DFT results

Compound & Case & Theory & Computed offset of the smallest direct gap above the band gap in the presence of spin-orbit interaction [eV] \\
\hline
sperrylite (platinum diarsenide) & gap: HSE06, wavelength: 589, thickness: 500 & HSE06 (with PBE's spin-orbit coupling added) & 0.73 \\